First-principles data

[transition-state theory on rev-vdW-DF2//r2SCAN+rVV10] a-Al2O3 with an OH site density of 7.2 sites/nm², reaction [C6H6N]* + Mo(cht)(CO)3 → [C6H6N]Mo(cht)(CO)2* + CO (Mo(cht)(CO)3 = tricarbonyl(cycloheptatriene)molybdenum) at a full inhibitor layer of aniline (bound by aniline + OH* → C6H6N* + H2O; 4.5 per nm²), 1.11 nm² cell, gas at 10 Pa (remark: not checked against measurements; from a constrained structure, not a true saddle; one patch of a glass that a learned potential made; the final products' energy is unknown; the slab has a lower form; with estimated vibrations): common logarithm of the net per-site reaction rate in s⁻¹ at 150 °C, competition from other reactions ignored = -68.0, common logarithm of the net per-site reaction rate in s⁻¹ at 250 °C, competition from other reactions ignored = -55.4, common logarithm of the net per-site reaction rate in s⁻¹ at 350 °C, competition from other reactions ignored = -46.8
[transition-state theory on optB88-vdW//r2SCAN+rVV10] amorphous Si3N4 with 4.3×10¹⁴ cm⁻² NH2 and 4.3×10¹⁴ cm⁻² NH, reaction HexSH → C6H13S* + H* (by S-H scission, opening one of the surface's Si-N bonds; HexSH = hexanethiol), 1.16 nm² cell, gas at 10 Pa (remark: r2SCAN+rVV10 missed its lab check on sticking probabilities; its edge-sharing tetrahedra may be unusually reactive; one patch of a glass that a learned potential made; the product can fall back, so it assumes a further step that takes 1 s; the slab has a lower form; with estimated vibrations): common logarithm of the net per-site reaction rate in s⁻¹ at 150 °C, competition from other reactions ignored = -4.1, common logarithm of the net per-site reaction rate in s⁻¹ at 250 °C, competition from other reactions ignored = -6.2, common logarithm of the net per-site reaction rate in s⁻¹ at 350 °C, competition from other reactions ignored = -7.7, common logarithm of the net per-site reaction rate in s⁻¹ at 450 °C, competition from other reactions ignored = -8.8
[transition-state theory on HSE06-D3(BJ)//r2SCAN+rVV10] amorphous SiO2 with 4.1 OH groups per square nanometer and the Mo(CO)5 adsorbate left when Mo(CO)6 reacts and CO leaves, reaction Mo(CO)5* + H2 → Mo(CO)5(H2) (which leaves the surface), 1.45 nm² cell, gas at 10 Pa (remark: not checked against measurements; one patch of a glass that a learned potential made; the slab has a lower form): common logarithm of the net per-site reaction rate in s⁻¹ at 150 °C, competition from other reactions ignored = -1.3, common logarithm of the net per-site reaction rate in s⁻¹ at 250 °C, competition from other reactions ignored = 0.5, common logarithm of the net per-site reaction rate in s⁻¹ at 350 °C, competition from other reactions ignored = 1.3, common logarithm of the net per-site reaction rate in s⁻¹ at 450 °C, competition from other reactions ignored = 1.8
[transition-state theory on optB88-vdW//r2SCAN+rVV10] clean Ru(0001) surface, reaction Ru(EtCp)(dmpd) → C14H19Ru* + H* (by C-H scission; Ru(EtCp)(dmpd) = (2,4-dimethylpentadienyl)(ethylcyclopentadienyl)ruthenium) at a full inhibitor layer of acetylacetone (enol) (bound by Hacac → C5H7O2* + ½ H2; 2.5 per nm²), less one molecule per cell,, 1.57 nm² cell, gas at 10 Pa (remark: not checked against measurements; assumes that the H is carried off; with estimated vibrations): common logarithm of the net per-site reaction rate in s⁻¹ at 150 °C, competition from other reactions ignored = 4.2, common logarithm of the net per-site reaction rate in s⁻¹ at 250 °C, competition from other reactions ignored = 3.9, common logarithm of the net per-site reaction rate in s⁻¹ at 350 °C, competition from other reactions ignored = 3.3
[transition-state theory on rev-vdW-DF2//r2SCAN+rVV10] disordered RuO2 layer on Ru(0001), with 3.8 OH per nm² (a model of ruthenium's native oxide), reaction O-H* + HfCl4 → O-HfCl3* + HCl, 1.57 nm² cell, gas at 10 Pa (remark: this method missed its lab check on sticking probabilities; a structure isn't fully relaxed; includes a change of the surface's moments; its electronic state is in doubt; one patch of a glass that a learned potential made; with estimated vibrations): common logarithm of the net per-site reaction rate in s⁻¹ at 150 °C, competition from other reactions ignored = 0.5, common logarithm of the net per-site reaction rate in s⁻¹ at 250 °C, competition from other reactions ignored = 2.6, common logarithm of the net per-site reaction rate in s⁻¹ at 350 °C, competition from other reactions ignored = 3.1, common logarithm of the net per-site reaction rate in s⁻¹ at 450 °C, competition from other reactions ignored = 2.5
[transition-state theory on optB88-vdW//r2SCAN+rVV10] clean Mo(110) surface, reaction [C8H17S]* + MoCl5 → Cl* + [C8H17S]MoCl4* at a full inhibitor layer of 1-octanethiol (bound by OctSH → C8H17S* + ½ H2; 5.9 per nm²), 1.54 nm² cell, gas at 10 Pa (remark: not checked against measurements; from a constrained structure, not a true saddle; its electronic state is in doubt; the adsorbed precursor is ionized, so this holds only at about one per cell; the top may be a constrained point on the way into the layer; with estimated vibrations): common logarithm of the net per-site reaction rate in s⁻¹ at 250 °C, competition from other reactions ignored = -22.3, common logarithm of the net per-site reaction rate in s⁻¹ at 400 °C, competition from other reactions ignored = -17.5, common logarithm of the net per-site reaction rate in s⁻¹ at 550 °C, competition from other reactions ignored = -14.4
[transition-state theory on optB88-vdW//r2SCAN+rVV10] amorphous Ta2O5 with 4.7 OH per nm², carrying the product of O-H* + Ru(tmm)(CO)3 → O-Ru(CO)3(tmm·H)*, reaction Ru(CO)3(tmm·H)* + H2 → RuH(CO)3* + tmm·H2, 1.27 nm² cell, gas at 10 Pa (remark: not checked against measurements; one patch of a glass that a learned potential made; the slab has a lower form; with estimated vibrations): common logarithm of the net per-site reaction rate in s⁻¹ at 150 °C, competition from other reactions ignored = -10.8, common logarithm of the net per-site reaction rate in s⁻¹ at 250 °C, competition from other reactions ignored = -8.2, common logarithm of the net per-site reaction rate in s⁻¹ at 350 °C, competition from other reactions ignored = -6.4, common logarithm of the net per-site reaction rate in s⁻¹ at 450 °C, competition from other reactions ignored = -5.1
[transition-state theory on optB88-vdW//r2SCAN+rVV10] bare (100) face of TiN, reaction EtOH → OEt* + H* (by O-H scission, with the H going to the surface's N; EtOH = ethanol), 1.16 nm² cell, gas at 10 Pa (remark: r2SCAN+rVV10 missed its lab check on sticking probabilities; the product can fall back, so it assumes a further step that takes 1 s): common logarithm of the net per-site reaction rate in s⁻¹ at 150 °C, competition from other reactions ignored = -3.5, common logarithm of the net per-site reaction rate in s⁻¹ at 250 °C, competition from other reactions ignored = -5.2, common logarithm of the net per-site reaction rate in s⁻¹ at 350 °C, competition from other reactions ignored = -6.4, common logarithm of the net per-site reaction rate in s⁻¹ at 450 °C, competition from other reactions ignored = -7.2
[transition-state theory on rev-vdW-DF2//r2SCAN+rVV10] a-HfO2 with an OH site density of 6.7 sites/nm², reaction Hf(NMe2)4 → HfC8H24N4(H)* (in which the surface's O-H bond parts, with what it took from the surface in brackets; Hf(NMe2)4 = tetrakis(dimethylamido)hafnium) at a full inhibitor layer of acetylacetone (enol) (bound by Hacac + OH* → C5H7O2* + H2O; 3.3 per nm²), less one molecule per cell,, 1.19 nm² cell, gas at 10 Pa (remark: not checked against measurements; from a constrained structure, not a true saddle; one patch of a glass that a learned potential made; the product can fall back, so it assumes a further step that takes 1 s; the top may be a constrained point on the way into the layer; with estimated vibrations): common logarithm of the net per-site reaction rate in s⁻¹ at 150 °C, competition from other reactions ignored = -17.4, common logarithm of the net per-site reaction rate in s⁻¹ at 250 °C, competition from other reactions ignored = -18.1, common logarithm of the net per-site reaction rate in s⁻¹ at 350 °C, competition from other reactions ignored = -18.5
[transition-state theory on rev-vdW-DF2//r2SCAN+rVV10] clean Cu(111) surface, reaction Ru(EtCp)2 → C14H17Ru* + H* (by C-H scission; Ru(EtCp)2 = bis(ethylcyclopentadienyl)ruthenium) at a full inhibitor layer of hexanethiol (bound by HexSH → C6H13S* + ½ H2; 6.1 per nm²), less one molecule per cell,, 1.48 nm² cell, gas at 10 Pa (remark: not checked against measurements; a higher saddle may lie on the way; an unconfirmed saddle; assumes that the H is carried off; the inhibitors move aside, over an unknown barrier; with estimated vibrations): common logarithm of the net per-site reaction rate in s⁻¹ at 150 °C, competition from other reactions ignored = -30.7, common logarithm of the net per-site reaction rate in s⁻¹ at 250 °C, competition from other reactions ignored = -25.0, common logarithm of the net per-site reaction rate in s⁻¹ at 350 °C, competition from other reactions ignored = -21.0
[transition-state theory on optB88-vdW//r2SCAN+rVV10] bare W(110), reaction HfCp(NMe2)3 → C11H22HfN3* + H* (by C-H scission; HfCp(NMe2)3 = (cyclopentadienyl)tris(dimethylamido)hafnium) at a full inhibitor layer of CF3COOH (bound by CF3COOH → C2OF3* + O* + ½ H2; 3.4 per nm²), 1.48 nm² cell, gas at 10 Pa (remark: not checked against measurements; a product has no bond to the surface, and might desorb; assumes that the H is carried off; the adsorbed precursor is ionized, so this holds only at about one per cell; with estimated vibrations): common logarithm of the net per-site reaction rate in s⁻¹ at 150 °C, competition from other reactions ignored = 4.1, common logarithm of the net per-site reaction rate in s⁻¹ at 250 °C, competition from other reactions ignored = 4.1, common logarithm of the net per-site reaction rate in s⁻¹ at 350 °C, competition from other reactions ignored = 4.0
[transition-state theory on ωB97M-V//r2SCAN+rVV10] amorphous WO3 with an OH density of 4.1 nm⁻², as a model of native W oxide, reaction EtOH → OEt* + H* (by O-H scission; EtOH = ethanol), 1.46 nm² cell, gas at 10 Pa (remark: r2SCAN+rVV10 missed its lab check on sticking probabilities; one patch of a glass that a learned potential made; the product can fall back, so it assumes a further step that takes 1 s; with estimated vibrations): common logarithm of the net per-site reaction rate in s⁻¹ at 150 °C, competition from other reactions ignored = -6.7, common logarithm of the net per-site reaction rate in s⁻¹ at 250 °C, competition from other reactions ignored = -8.0, common logarithm of the net per-site reaction rate in s⁻¹ at 350 °C, competition from other reactions ignored = -8.8, common logarithm of the net per-site reaction rate in s⁻¹ at 450 °C, competition from other reactions ignored = -9.4